Calculations on Sr$_3$PbS$_4$ in R$\bar{3}$m with HSE06 yield a computed energy gap of 2.90 eV.
With HSE06, we obtain for SrMgPF in P4/nmm a mean atomic volume of 19.9 A^3/atom.
With r²SCAN, we obtain for Zr$_8$Ge$_3$Si$_{12}$P in Pmm2 a compression modulus of 127 GPa.
With HSE06, we obtain for Si$_2$C in I$\bar{4}$2d a computed smallest direct band-gap energy E$_g$,dir of 2.09 eV.
Calculations on SnSi$_2$O$_6$ in P$\bar{1}$ with r2SCAN+rVV10 yield an energy barrier for interlayer sliding of 4.03 meV/Å^2 and a sliding energy barrier (higher value if there are two interlayer gaps) of 4.03 meV/Å^2.
Calculations on CaBiN in Pccm with r2SCAN+rVV10 yield a net spin moment of 0.00 Bohr magnetons per atom.
Calculations on Sr$_9$Ho$_2$Bi$_2$Se$_9$ in C2/m with r²SCAN yield a mean atomic volume of 30.9 A^3/atom.
Calculations on Sr$_4$Bi$_2$O in P2$_1$/c with r²SCAN yield a density of 5.51 g/cm³, an energy relative to competing phases of 47 meV/atom and a cohesive energy per atom of 3.75 eV per atom.
With r2SCAN+rVV10, we obtain for the NaGaO$_2$ (110) surface in Pna2$_1$ (remark: may be polar) a surface energy σ of 1.39 J/m².
Calculations on the (0001) surface of Mo2N3 in P63/mcm (slab: large) with r²SCAN yield a r²SCAN ΔE$_{ads}$(H) of -2.10 eV.
With r²SCAN, we obtain for TiNb$_5$C$_4$ in C2/m a mean atomic volume of 12.9 A^3/atom.
With r2SCAN+rVV10, we obtain for Zr$_2$Be$_{17}$ in R$\bar{3}$m a mean atomic volume of 9.4 A^3/atom.